## coherently strained AlAs on GaAs(001), mean line of the regular As atoms inside the GaAs in a stack
r2SCAN ΔSCF on HSE06 geometries results
remark: one small model of the interface
As 3d BE shift with respect to AsH3 vapour (energy zero: GaAs valence band maximum for the solid, vacuum level for the vapour): -8.27 eV